With PBEsol, we obtain for CrRh6Sn [No. 123] a DOS within ~0.2 eV of E_F of 0.767 states/eV per atom, a spin polarisation near the Fermi level of 14.88 % and a maximum atom-resolved spin moment of 1.042 μ_B.
Calculations on PdAgSn [No. 129] (cell parameters taken from PdNiSn) with LDA yield a DOS within ~0.2 eV of E_F of 0.383 states/eV per atom.
With LDA, we obtain for Ni7Sn3 [No. 12] a DOS within ~0.2 eV of E_F of 0.563 states/eV per atom.
With r2SCAN+SOC, we obtain for YbMnIn5 [No. 123] (remark: 4f moments left out) a DOS within ~0.2 eV of E_F of 0.374 states/eV per atom, a maximum atom-resolved spin moment of 3.740 μ_B and a largest orbital moment magnitude on any atom of 0.004 μ_B.